Simulation summary

DFT (r2SCAN) run on Ag5Au2Al [Pbam] finished: reflectance (450 nm) = 76 %, reflectance (550 nm) = 80 %, reflectance (633 nm) = 82 %, reflectance (650 nm) = 82 %
DFT (r2SCAN) run on Zn2Cd2KP3 [R-3m] finished: reflectance (450 nm) = 35 %, reflectance (550 nm) = 32 %, reflectance (633 nm) = 31 %, reflectance (650 nm) = 31 %
r2SCAN+rVV10 run on BaBr3 [P2_1/m] finished: reflectance (450 nm) = 35 %, reflectance (550 nm) = 37 %, reflectance (633 nm) = 38 %, reflectance (650 nm) = 38 %
DFT (r2SCAN) run on RhCaSrP [Amm2] finished: reflectance (450 nm) = 45 %, reflectance (550 nm) = 42 %, reflectance (633 nm) = 46 %, reflectance (650 nm) = 46 %
DFT (r2SCAN) run on Ba2NiPt6Si [R-3m] finished: reflectance (450 nm) = 54 %, reflectance (550 nm) = 54 %, reflectance (633 nm) = 56 %, reflectance (650 nm) = 57 %
DFT (r2SCAN) run on Ag5Zn2Ga5 [C2/m] finished: reflectance (450 nm) = 74 %, reflectance (550 nm) = 77 %, reflectance (633 nm) = 78 %, reflectance (650 nm) = 78 %
DFT (r2SCAN) run on FeRuIrGa [F-43m] finished: reflectance (450 nm) = 61 %, reflectance (550 nm) = 54 %, reflectance (633 nm) = 55 %, reflectance (650 nm) = 55 %
DFT (r2SCAN) run on ZnNiZr2 [P4/mmm] finished: reflectance (450 nm) = 46 %, reflectance (550 nm) = 50 %, reflectance (633 nm) = 50 %, reflectance (650 nm) = 50 %
DFT (r2SCAN) run on BiSr2F2 [I4/mmm] finished: reflectance (450 nm) = 7 %, reflectance (550 nm) = 62 %, reflectance (633 nm) = 66 %, reflectance (650 nm) = 67 %
DFT (r2SCAN) run on ZnAgLa2 [Fm-3m] finished: reflectance (450 nm) = 54 %, reflectance (550 nm) = 57 %, reflectance (633 nm) = 56 %, reflectance (650 nm) = 56 %
DFT (r2SCAN) run on Ga6Y2Sr [P6/mmm] finished: reflectance (450 nm) = 38 %, reflectance (550 nm) = 42 %, reflectance (633 nm) = 53 %, reflectance (650 nm) = 55 %
r2SCAN+rVV10 run on Zr3Te4 [C2/m] finished: reflectance (450 nm) = 36 %, reflectance (550 nm) = 33 %, reflectance (633 nm) = 30 %, reflectance (650 nm) = 30 %
DFT (r2SCAN) run on NbNiB3 [Cmcm] finished: reflectance (450 nm) = 51 %, reflectance (550 nm) = 56 %, reflectance (633 nm) = 54 %, reflectance (650 nm) = 53 %
DFT (r2SCAN) run on Zr3O [R-3c] finished: reflectance (450 nm) = 50 %, reflectance (550 nm) = 53 %, reflectance (633 nm) = 54 %, reflectance (650 nm) = 53 %
DFT (r2SCAN) run on Ca6GaSn2 [P-62m] finished: reflectance (450 nm) = 39 %, reflectance (550 nm) = 61 %, reflectance (633 nm) = 59 %, reflectance (650 nm) = 59 %
DFT (r2SCAN) run on AlWHf2 [P4/mmm] finished: reflectance (450 nm) = 51 %, reflectance (550 nm) = 49 %, reflectance (633 nm) = 49 %, reflectance (650 nm) = 49 %